First-principles data

BeNa4As2 [#166] (temperature: 300) was studied in Boltzmann equation in r2SCAN+rVV10, where its average lattice thermal conductivity at 300 K (r2SCAN+rVV10) equals 2.35 W/m-K.
Within Boltzmann equation in r2SCAN+rVV10, K4ZnP2 [R-3m] is found to have an average lattice thermal conductivity at 300 K (r2SCAN+rVV10) of 1.60 W/m-K.